Computed values

PET-OMAD-S (machine-learned potential) gives CdZnSe2 in I-42d an average κ_L at 300 K of 5.888 W/mK, a lattice thermal conductivity perpendicular to the c axis at 300 K of 6.078 W/mK, a c-axis component of the lattice thermal conductivity tensor at 300 K of 5.508 W/mK and a Tr(κ_L)/3 at 300 K with zero isotopic mass variance of 5.999 W/mK.

HSE12s predicts that Mo3 N5 Nb2 in P-6m2 has a calculated band gap of 0.0 eV.

DFT (PBEsol) gives In1 Mg1 Ni2 in P4/mmm a resistivity ρ at 300 K of 8 μΩ·cm.

optB88-vdW predicts that Mg2 Mn2 Ti1 in I4/mmm (remark: doubtful) has a magnetic moment of 0.9 Bohr magnetons per atom.

HSE06 hybrid DFT gives bct Si in I4/mmm (at 2 GPa) a volumetric strain of -2.101 %.

DFT (PBEsol) predicts that Cs5 F2 H3 in C2/m (-2.4% biaxial strain in the (001) plane) (remark: without LO-TO splitting) has a highest phonon wavenumber at q = 0 (without LO–TO splitting) of 696 1/cm.

LDA (VWN) gives As1 Ge1 Mo1 in P4/nmm a near-Fermi-level density of states (DOS, window half-width ≈ 0.2 eV) of 0.788 states/eV per atom.

HSE06 hybrid DFT gives boron nitride (BN) in Fmm2 (+2.25% shear strain between [001] and [100]) a calculated band gap of 4.7 eV. Experiment gives unstrained BN (hexagonal, P63/mmc) a band gap of 5.95 eV.